trigonal Pd₃V₂S₈ [No. 164] by r2SCAN+rVV10 => ab-plane hole mass 2.3 m_0, hole effective mass along the c axis 0.82 m_0
trigonal NaTlGeF₆ [No. 149] by HSE06 => computed Eg^dir 6.42 eV, computed band-gap energy (incl. SOC) 6.10 eV, computed minimum direct band gap with spin-orbit coupling 6.22 eV
tetragonal MnRuZn₂ [No. 139] by r2SCAN => mean imaginary part of the interband dielectric function from 800 to 2500 nm 20
cubic NiSi₆₄ [No. 215] by r2SCAN => average Ni Bader charge -0.02 e, average Si Bader charge 0.00 e
Gd2CBr [P63/mmc] by r2SCAN => average QTAIM atomic volume of Gd 18.3 Å3, average QTAIM atomic volume of C 19.4 Å3, average QTAIM atomic volume of Br 30.3 Å3
hexagonal Y₂RhSi₃ [No. 191] by r2SCAN => elastic constant C11 262 GPa, elastic constant C12 86.2 GPa, elastic constant C13 60.0 GPa, elastic constant C33 130 GPa, elastic constant C44 59.7 GPa
orthorhombic VNi₅Rh₂ [No. 55] by r2SCAN => shortest V–Rh distance 2.49 Å, nearest-neighbour Ni–Ni distance 2.50 Å
tetragonal PdAgAuAl [No. 99] by r2SCAN => computed band-gap energy 0.00 eV
orthorhombic AlO(OH) [No. 36] by r2SCAN+rVV10 => valence band DOS mass 3.2 m_0, 300 K effective density of valence-band states NV 1.5e+20 cm^-3, energy offset between the first and second valence bands 0.62 eV
cubic Y₄Rh₇Ge₆ [No. 229] by r2SCAN => reflection dip wavelength λ_dip 450 nm, reflectance at the local minimum of the reflection spectrum 45 %
orthorhombic Zn₃BeO₄ [No. 31] by r2SCAN => conduction-band effective mass 0.31 m_0
Y6In2O [Fm-3m] by r2SCAN => magnetization M 0.39 Bohr magnetons per atom